DFT results

| Compound | Space group | Theory | Result |
|---|---|---|---|
| Li3LaAs2 | P-3m1 | r²SCAN+rVV10 | crystal density 4.49 g/cc; ΔE vs. competing phases -22 meV/atom; cohesive energy Ec 3.71 eV/atom |
| TaHf2C | C222_1, #20 | r²SCAN | crystal density 13.36 g/cc; ΔE vs. competing phases 131 meV/atom; cohesive energy Ec 7.53 eV/atom; electronic DOS g(EF) 0.34 per eV per atom |
| Y3BO3N2 | R3m, #160 | r²SCAN | crystal density 4.67 g/cc; cohesive energy Ec 6.86 eV/atom |
| Mn3GeB | Pm-3m, #221 | r²SCAN | crystal density 5.97 g/cc; ΔE vs. competing phases 218 meV/atom; cohesive energy Ec 4.03 eV/atom; electronic DOS g(EF) 0.47 per eV per atom |
| MoGeBi | P4/nmm, #129 | r²SCAN+rVV10 | crystal density 10.04 g/cc; ΔE vs. competing phases 304 meV/atom; cohesive energy Ec 4.02 eV/atom; electronic DOS g(EF) 0.53 per eV per atom |
| Ni2Ca2O5 | Pbam, #55 | r²SCAN | crystal density 4.66 g/cc; ΔE vs. competing phases 78 meV/atom; cohesive energy Ec 5.06 eV/atom; electronic DOS g(EF) 0.13 per eV per atom |
| Co5Y3Ca2C5 | P4_2, #77 | r²SCAN | crystal density 4.99 g/cc; ΔE vs. competing phases 96 meV/atom; cohesive energy Ec 5.40 eV/atom; electronic DOS g(EF) 0.54 per eV per atom |
| Cu3GdO3 | P2/c, #13 | r²SCAN | crystal density 6.52 g/cc; ΔE vs. competing phases 37 meV/atom; cohesive energy Ec 5.08 eV/atom |